Computed values

Task: estimate the SevenNet-l3i5 (machine-learned potential) result for Mg3ZnS4 (space group Cm).
Answer: formation energy -1.3 eV per atom

Q: What does DFT (PBEsol) give for VFeNi6 (space group Fm-3m)?
A: The formation energy is -0.1 eV per atom.

Q: What does PBEsol+D3(BJ) give for Lu2SiGe (space group Pmn2_1) (remark: doubtful: it includes the strain energy of another functional's geometry)?
A: The formation energy is -0.9 eV per atom.

Task: estimate the r²SCAN+D4 result for AuCu3O2 (space group R-3m) (remark: doubtful: it includes the strain energy of another functional's geometry).
Answer: formation energy -0.4 eV per atom